Simulation summary

rhombohedral Ti₂MoCo₆Ni₃ [R3m, No. 160] by HSE06 => average DOS within approximately ±0.4 eV of the Fermi level 0.469 states/eV per atom
Fe6In2SnPb3 [Imm2], at 6 GPa by r2SCAN (remark: not the ground state) => average DOS within approximately ±0.4 eV of the Fermi level 0.510 states/eV per atom, spin polarisation near the Fermi level -26.31 %, maximum spin magnetic moment on a single atom 2.545 μB
orthorhombic C₂H₁₀N₂Te₅ [P2₁2₁2, No. 18] by LAK => average DOS within approximately ±0.4 eV of the Fermi level 0.123 states/eV per atom
Y4AsSb2Se [Cmmm] by HSE06 => average DOS within approximately ±0.4 eV of the Fermi level 0.232 states/eV per atom
tetragonal LaCoNb₂O₇Br [P4/mmm, No. 123], (001) biaxial strain, ε = +0.75% by PBEsol => average DOS within approximately ±0.4 eV of the Fermi level 0.361 states/eV per atom, spin polarisation near the Fermi level -68.16 %, maximum spin magnetic moment on a single atom 2.416 μB, energy difference ΔE with respect to the unstrained lattice 0.967 meV per atom, average in-plane normal stress (+ tensile, − compressive) 1.540 GPa
tetragonal HfTaO₄ [P-42₁m, No. 113] by mBEEF => average DOS within approximately ±0.4 eV of the Fermi level 0.488 states/eV per atom
tetragonal LaCrO₄ [I4₁/a, No. 88], non-spin-polarized by vdW-DF-cx => average DOS within approximately ±0.4 eV of the Fermi level 0.753 states/eV per atom
hexagonal As₃Se₃O [P6₃/m, No. 176] by OFR2 (remark: doubtful) => average DOS within approximately ±0.4 eV of the Fermi level 0.243 states/eV per atom
monoclinic MnBPb [P2₁/m, No. 11], udud magnetic order by PBEsol => average DOS within approximately ±0.4 eV of the Fermi level 0.637 states/eV per atom, maximum spin magnetic moment on a single atom 2.272 μB, ΔE vs. the calculation with initially parallel spins -60.44 meV per Mn atom
hexagonal Y₃NiLiCuAl₃ [P-62c, No. 190], (0001) biaxial strain, ε = +0.8% by AM05 => average DOS within approximately ±0.4 eV of the Fermi level 0.801 states/eV per atom
SnW3Se8 [Imm2] by r²SCAN+rVV10 => average DOS within approximately ±0.4 eV of the Fermi level 0.210 states/eV per atom
trigonal Zr₅Co₂SiGe₃ [P3m1, No. 156] by v2-sregTM => average DOS within approximately ±0.4 eV of the Fermi level 0.641 states/eV per atom, spin polarisation near the Fermi level -9.11 %, maximum spin magnetic moment on a single atom 1.285 μB
orthorhombic Ba₂SrY₃Ag₃Sn₃ [Imm2, No. 44] by HSE12 => average DOS within approximately ±0.4 eV of the Fermi level 0.414 states/eV per atom
trigonal WHfS₂Te₂ [P-3m1, No. 164], (0001) biaxial strain, ε = -0.5% by rev-vdW-DF2 => average DOS within approximately ±0.4 eV of the Fermi level 0.447 states/eV per atom, energy difference ΔE with respect to the unstrained lattice 0.905 meV per atom, average in-plane normal stress (+ tensile, − compressive) -0.905 GPa
orthorhombic In₃Ga₃PSb₅ [Pmm2, No. 25], (001) in-plane biaxial strain of -3.6%, no out-of-plane cell relaxation by TM => average DOS within approximately ±0.4 eV of the Fermi level 0.382 states/eV per atom
Y2NiPdAs2 [Pmc21] by HSE06 => average DOS within approximately ±0.4 eV of the Fermi level 0.249 states/eV per atom